At the r²SCAN+rVV10 level, an ordinary near-interfacial Si–Si bond in a SiO2-on-Si0.75Ge0.25(001) stack (Si0.75Ge0.25 strained to a∥ = a_Si) (1.6 Å into the Si0.75Ge0.25 from interface 1, total charge 0, reaction: Si-Si + HCl → Si-Cl + H-Si) (remark: one path at one site in one model; not checked against measurements) shows a reaction energy (final less initial state) of 0.47 eV. At the r²SCAN+rVV10 level, an M-phase (P21/c) HfO2 (110) film with 8 layers of metal ions and vacuum on both sides (with 1 HCl taken up on each face per 38 Å² cell) (remark: not checked against measurements) shows a mean bond length of Cl bound to 1 cation (at the surface) of 2.40 Å, a mean Bader charge of Cl bound to 1 cation (at the surface) of -0.69 e, a mean bond length of O bound to 3 cations (at the surface) of 2.08 Å, a mean Bader charge of O bound to 3 cations (at the surface) of -1.29 e, a mean bond length of OH bound to 2 cations (at the surface) of 2.15 Å and a mean Bader charge of OH bound to 2 cations (at the surface) of -0.68 e. At the ωB97X-D3(BJ) level, NbI5 + SiH4 → Nb(SiH3)I4 + HI (silylation, gas phase) shows a Nb-I distance (reacting bond in the first reactant) of 2.60 Å, a Nb-I Mayer bond order (reacting bond in the first reactant) of 1.27, a Hirshfeld charge on the Nb in the first reactant of 0.46 e, a H-Si distance (reacting bond in the second reactant) of 1.48 Å and a H-Si Mayer bond order (reacting bond in the second reactant) of 0.96. At the ωB97M(2)//PBE0-D3(BJ) level, the gas-phase reaction Mo(OEt)6 + H2O → Mo(OH)(OEt)5 + EtOH (remark: not checked against measurements) shows a reaction enthalpy at 298 K of 27.1 kJ/mol. According to LAK + Boltzmann transport with a constant mean free path, KAg2 in P63/mmc (r2SCAN structure) (remark: not checked against measurements) has a transverse orbital magnetoresistance Δρ/ρ (averaged over three axes, with field times mean free path at 100 T nm) of 1.0 %, a transverse orbital magnetoresistance Δρ/ρ (averaged over three axes, with field times mean free path at 1000 T nm) of 34 %, a longitudinal orbital magnetoresistance Δρ/ρ (averaged over three axes, with field times mean free path at 100 T nm) of 0.30 % and a longitudinal orbital magnetoresistance Δρ/ρ (averaged over three axes, with field times mean free path at 1000 T nm) of 8.4 %. At the harmonic transition-state theory on r²SCAN+rVV10//rev-vdW-DF2 level, the elementary step *CuO(Me-amd) → *CuO + *Me-amd on Cu(111) (Me-amd: N,N'-dimethylacetamidinate) (remark: the same calculation in rev-vdW-DF2 missed its lab check on barriers) shows a log10 of the forward rate constant in s⁻¹ (200 °C) of 3.7, a log10 of the forward rate constant in s⁻¹ (300 °C) of 5.3, a log10 of the forward rate constant in s⁻¹ (400 °C) of 6.4 and a log10 of the backward rate constant in s⁻¹ (300 °C, per site at unit coverages) of 11.5. According to PBEsol on HSE06 geometries, a Tc-for-Ga substitution in IGZO in P2/m, monoclinic (Ga and Zn ordered in rows, charge +2, spin 1, about Cs symmetry, nucleus: Zn with 4 O at 1.93 to 2.05 Å, 3.29 Å from the atom with the most spin, mean of 2 alike) has a quadrupole coupling eQVzz/h of ⁶⁷Zn of 12.5 MHz and a net spin on the atom (in its Voronoi cell) of 0.007 electrons. At the r²SCAN ΔSCF on r²SCAN+rVV10 geometries level, a C atom (in C9H10O3Ru; bonded to 2 H and C, and to 3 Ru of the surface) of reacted tricarbonyl(2,3-dimethylbutadiene)ruthenium (split into C8H10O2Ru (on Ru) and CO (on Ru)) on clean Ru(0001) (coverage 0.99 per nm²) (remark: not checked against measurements; other products may be lower) shows a core-level C 1s binding-energy shift (relative to C bonded to 2 H, C and Ru in gaseous Ru(dmbd)(CO)3, after adding the adsorbate-free surface's work function) of -0.11 eV, an initial-state part of the C 1s shift (relative to C bonded to 2 H, C and Ru in gaseous Ru(dmbd)(CO)3, after adding the adsorbate-free surface's work function) of 2.32 eV and a final-state (screening) part of the C 1s shift (relative to C bonded to 2 H, C and Ru in gaseous Ru(dmbd)(CO)3, after adding the adsorbate-free surface's work function) of -2.43 eV. At the r²SCAN+rVV10 on rescaled rev-vdW-DF2 geometries level, penetration of atomic oxygen into the silicon-terminated (111) surface of C54-phase TiSi2 (axes a < b < c, the most weakly bound atom of an adsorbed layer of 10.3 O atoms/nm² (7 per cell), with the others left on the surface, from its most stable site up to 2.15 Å deep to that 2.15 to 4.3 Å deep) (remark: not checked against measurements; the clean surface is partly reconstructed; metastable, as a structure with another adatom moved lies lower) shows an overall barrier (without zero-point energy) of 1.94 eV. According to RPBE, Cu substituting for Ni at the Σ3 (111)[1-10] symmetric tilt grain boundary in NiAl with the CsCl structure (one solute atom per 0.57 nm²) (remark: not checked against measurements) has a Rice-Wang change in the work of separation per solute atom (negative if embrittling) (solute at its most stable site on either fracture surface) of -0.45 eV. According to scalar-relativistic r²SCAN, an isolated system of one neutral lithium atom and one neutral palladium atom (lowest electronic state found) has a highest occupied orbital energy (0.8 Å apart) of -3.67 eV, a highest occupied orbital energy (0.9 Å apart) of -3.65 eV, a highest occupied orbital energy (1 Å apart) of -3.71 eV, a highest occupied orbital energy (1.1 Å apart) of -3.82 eV, a highest occupied orbital energy (1.2 Å apart) of -3.93 eV and a highest occupied orbital energy (1.3 Å apart) of -4.02 eV. At the r²SCAN ΔSCF on r²SCAN+rVV10 geometries level, a surface Ti atom (bonded to 5 N, and to C of the adsorbate; 0.1 Å below the adsorbate-free surface's top heavy atom; one of 2 alike) beside intact adsorbed benzaldehyde on bare TiN(100) (coverage 0.86 per nm²) (remark: its lab check passed, but had no case like this) shows a core-level Ti 2p3/2 binding-energy shift (relative to the substrate's own line) of 0.16 eV, an initial-state part of the Ti 2p3/2 shift (relative to the substrate's own line) of 0.25 eV and a final-state (screening) part of the Ti 2p3/2 shift (relative to the substrate's own line) of -0.09 eV. At the RPBE//rev-vdW-DF2 level, the surface reaction Ni(PF3)4(a) → Ni(PF3)3(a) + PF3(a) over Ni-terminated Ni2Si(100) (δ phase, axes b < a < c) (remark: the barrier may be too low, as DFT didn't follow the whole path; no saddle, as the path falls straight to the products; a reactant or product has no intact minimum; the reactant is unbound in this method, so this means little) shows an energy of the proposed path's top above the adsorbed reactant of 0.58 eV. At the CCSD(T)//PBE0-D3(BJ) level, the gas-phase reaction ScH3 + NH3 → ScH2(NH2) + H2 (remark: not checked against measurements) shows a reaction enthalpy at 298 K of -124.9 kJ/mol. At the RPBE//rev-vdW-DF2 level, the reaction Ni(EtCp)2(g) + 3 Al(N(CH3)2)3(g) → NiAl3(s) + 2 cyclo[C(CHCH3)CHCHCHCH](g) + 9 CH3NCH2(g) + 11/2 H2(g) (remark: this method missed its lab check, putting depositions too far uphill) shows an electronic reaction energy of 9.97 eV, a reaction free energy with each gas at 1 bar (200 °C) of -0.83 eV, a reaction free energy with each gas at 1 bar (300 °C) of -2.69 eV and a reaction free energy with each gas at 1 bar (400 °C) of -4.56 eV. According to HSE06-D3(BJ)//r²SCAN+rVV10 with a ωB97M-V cluster correction, the etch step (*O)SiF3 + CF2(g) → SiF3-CF2-*O (CF2 inserting into the Si-O back bond; once the site has reacted with 1 HF) on α-quartz SiO2(0001) slab terminated with 9.7 fluorine atoms per nm² (1.44 nm² cell) (remark: r2SCAN+rVV10 missed its lab check on barriers) has an activation barrier (from the adsorbed state) of 1.49 eV, a transition-state energy (relative to the separated reactants) of 1.30 eV, a reverse barrier of 1.60 eV and an overall barrier (largest rise from any state to a later one) of 1.49 eV.